Calculated properties

Sc2TeSe (space group R3m) by r²SCAN+SOC -> DOS within ~0.4 eV of E$_{F}$ 0.440 states/eV per atom
triclinic Sr$_{3}$PdGa$_{3}$ (space group P$\bar{1}$), neutral hydrogen interstitial, 28-atom host supercell by vdW-DF-cx -> DOS within ~0.4 eV of E$_{F}$ 0.680 states/eV per atom
Y2Zn4GaAl3 (space group P-4m2) by GGA-PBEsol -> DOS within ~0.4 eV of E$_{F}$ 0.241 states/eV per atom
trigonal Hf$_{3}$TiSe$_{4}$Te$_{4}$ (space group P3m1), tantalum atom occupying a hafnium lattice site (next to 3 Se and 3 Te), 1-in-9 replacement by rMS-RPBEl -> DOS within ~0.4 eV of E$_{F}$ 0.370 states/eV per atom
orthorhombic FeRuZn$_{6}$ (space group Cmcm) by GGA-PBEsol (remark: not the ground state) -> DOS within ~0.4 eV of E$_{F}$ 0.371 states/eV per atom, spin polarization near the Fermi level -26.52 %, highest spin magnetic moment among all atomic sites 1.991 μ_B, ΔE$_{mix}$ vs. I4/mmm RuZn$_{3}$ and I4/mmm FeZn$_{3}$ -8.520 meV atom⁻¹
rhombohedral Y$_{2}$Ir$_{3}$Ga (space group R$\bar{3}$m) by LDA -> DOS within ~0.4 eV of E$_{F}$ 0.630 states/eV per atom
tetragonal Fe$_{2}$CoGa (space group P4/mmm) by r²SCAN -> DOS within ~0.4 eV of E$_{F}$ 0.512 states/eV per atom, spin polarization near the Fermi level -30.80 %, highest spin magnetic moment among all atomic sites 2.783 μ_B
orthorhombic TiNbMo$_{6}$ (space group Amm2), neutral titanium-on-molybdenum antisite defect (site 1 of 4), 32-atom host supercell by GGA-PBEsol -> DOS within ~0.4 eV of E$_{F}$ 0.702 states/eV per atom
BaCaPdAg (space group C2) by GGA-PBEsol -> DOS within ~0.4 eV of E$_{F}$ 0.498 states/eV per atom, arithmetic mean of the Voigt and Reuss shear moduli 16.19 GPa, VRH Young's modulus 42.36 GPa, Poisson's ratio ν$_{H}$ in the Hill approximation 0.308, aggregate compressional wave velocity V$_{P}$ 3.155 km s⁻¹, polycrystalline transverse sound velocity 1.662 km s⁻¹
tetragonal Ti$_{2}$Ga (space group I4/mmm), zirconium atom occupying a titanium lattice site, 1-in-18 replacement by HSE -> DOS within ~0.4 eV of E$_{F}$ 0.422 states/eV per atom
niggliite (PtSn) by r²SCAN+rVV10 -> DOS within ~0.4 eV of E$_{F}$ 0.345 states/eV per atom
tetragonal MgTaIr$_{2}$ (space group P4/mmm), neutral tantalum-on-iridium antisite defect, 32-atom host supercell by OFR2 -> DOS within ~0.4 eV of E$_{F}$ 0.587 states/eV per atom
orthorhombic Yb$_{3}$Ag$_{2}$HgGe$_{3}$ (space group Amm2) by WC -> DOS within ~0.4 eV of E$_{F}$ 4.471 states/eV per atom
monoclinic NiAgCu$_{2}$Al$_{6}$ (space group Cm), neutral aluminum-site vacancy (site 4 of 6), 30-atom host supercell by vdW-DF2 -> DOS within ~0.4 eV of E$_{F}$ 0.236 states/eV per atom
hexagonal Au$_{3}$Ag (space group P6$_{3}$/mmc), neutral silver-site vacancy, 24-atom host supercell by LDA (remark: doubtful) -> DOS within ~0.4 eV of E$_{F}$ 0.241 states/eV per atom
tetragonal ScHf$_{4}$Zn$_{5}$ (space group P4/mmm) by LDA -> DOS within ~0.4 eV of E$_{F}$ 0.605 states/eV per atom
T′-La2CuO4 (space group I4/mmm), C substituting for O (6-fold site), 1 in 20 by GGA-PBEsol -> DOS within ~0.4 eV of E$_{F}$ 0.229 states/eV per atom
tetragonal Ta$_{3}$AgAu (space group I4mm) by GGA-PBEsol (remark: doubtful: it relaxed to a cell whose proportions differ from the given one's by over 8%) -> DOS within ~0.4 eV of E$_{F}$ 0.589 states/eV per atom, arithmetic mean of the Voigt and Reuss shear moduli 73.55 GPa, VRH Young's modulus 196.5 GPa, ΔE$_{mix}$ vs. I4/mmm Ta$_{3}$Ag$_{2}$ and I4/mmm Ta$_{3}$Au$_{2}$ -4.742 meV atom⁻¹, Poisson's ratio ν$_{H}$ in the Hill approximation 0.336, aggregate compressional wave velocity V$_{P}$ 4.259 km s⁻¹
hexagonal Ru$_{2}$B$_{3}$ (space group P6$_{3}$/mmc), oxygen atom occupying a boron lattice site (6-fold site), 1-in-24 replacement by GGA-PBEsol -> DOS within ~0.4 eV of E$_{F}$ 0.370 states/eV per atom
trigonal TiMo$_{3}$Se$_{2}$Te$_{6}$ (space group P3m1), sulfur atom occupying a tellurium lattice site (site 1 of 6), 1-in-18 replacement by HISS -> DOS within ~0.4 eV of E$_{F}$ 0.114 states/eV per atom
hexagonal ScZrCu$_{4}$Ga$_{2}$ (space group P$\bar{6}$m2) by HSE -> DOS within ~0.4 eV of E$_{F}$ 0.323 states/eV per atom
tetragonal Sr$_{2}$MgZn$_{4}$Si$_{3}$ (space group P$\bar{4}$m2) by LDA -> DOS within ~0.4 eV of E$_{F}$ 0.258 states/eV per atom
β-NbPt$_{3}$, manganese atom occupying a platinum lattice site (site 1 of 4), Mn doping level: 4.17% by r²SCAN -> DOS within ~0.4 eV of E$_{F}$ 0.485 states/eV per atom, spin polarization near the Fermi level -9.45 %, total spin moment m$_{s}$ of the cell 3.583 μ_B, highest spin magnetic moment among all atomic sites 3.950 μ_B
trigonal Hf$_{2}$ZrNb$_{2}$S$_{10}$ (space group P3m1) by rMS-RPBEl -> DOS within ~0.4 eV of E$_{F}$ 0.309 states/eV per atom
Hf6ZrNbN8 (space group Cm), neutral N vacancy (site 7 of 8), 48-atom cell by GGA-PBEsol -> DOS within ~0.4 eV of E$_{F}$ 0.320 states/eV per atom
tetragonal Sr$_{2}$Cu$_{3}$ZnSn$_{4}$ (space group P$\bar{4}$m2), neutral tin-site vacancy (site 1 of 3), 30-atom host supercell by HSEsol -> DOS within ~0.4 eV of E$_{F}$ 0.311 states/eV per atom
TiTaAlC (space group P-6m2) by r²SCAN+rVV10 -> DOS within ~0.4 eV of E$_{F}$ 0.318 states/eV per atom
tetragonal LaAuGa$_{5}$ (space group P4/mmm) by r²SCAN -> DOS within ~0.4 eV of E$_{F}$ 0.377 states/eV per atom
rhombohedral PtTe (space group R$\bar{3}$m), magnesium atom occupying a platinum lattice site, Mg doping level: 7.14% by HSE -> DOS within ~0.4 eV of E$_{F}$ 0.394 states/eV per atom
hexagonal WMo$_{2}$CrN$_{4}$ (space group P$\bar{6}$m2), phosphorus atom occupying a nitrogen lattice site (next to 3 Mo and 3 W), 1-in-16 replacement by HSE (remark: doubtful: the cells may differ in a second way, such as a distortion that only some of them made, so their differences needn't come from the stated change) -> DOS within ~0.4 eV of E$_{F}$ 0.361 states/eV per atom
trigonal Ta$_{2}$Mo (space group P$\bar{3}$m1), neutral carbon interstitial, 36-atom host supercell by TASK -> DOS within ~0.4 eV of E$_{F}$ 0.788 states/eV per atom
D022 niobium trialuminide (space group I4/mmm), palladium atom occupying an aluminum lattice site (site 1 of 2), 1-in-27 replacement by r²SCAN+SOC -> DOS within ~0.4 eV of E$_{F}$ 0.316 states/eV per atom